Simulation summary

[In(C3H11N2)(OH)(H2O)4]³⁺ complex in water, octahedral, singlet, ligand bound by 1 amine N, protonated at amine N; ligand, in any protonation state: 1,3-diaminopropane; ωB97M-V/SMD//B3LYP-D4 with no outer waters; Wiberg bond order from In to the ligand's amine N: 0.40; Wiberg bond order from In to hydroxide: 0.55; lowest Wiberg bond order from In to water: 0.28; highest Wiberg bond order from In to water: 0.29
[In(CH5N)(H2O)5]³⁺ complex in water, octahedral, singlet, ligand bound by 1 amine N; ligand, in any protonation state: methylamine; ωB97M-V/SMD//B3LYP-D4 with no outer waters; Wiberg bond order from In to the ligand's amine N: 0.43; lowest Wiberg bond order from In to water: 0.31; highest Wiberg bond order from In to water: 0.32
aqueous [In(C3H5NO2S)(H2O)4]⁺, distorted octahedral, singlet, ligand bound by 1 amine N and 1 thiol S; ligand, in any protonation state: L-cysteinate; ωB97M-V/SMD//B3LYP-D4 with no outer waters; Wiberg bond order from In to the ligand's amine N: 0.35; Wiberg bond order from In to the ligand's thiol S: 0.82; lowest Wiberg bond order from In to water: 0.27; highest Wiberg bond order from In to water: 0.29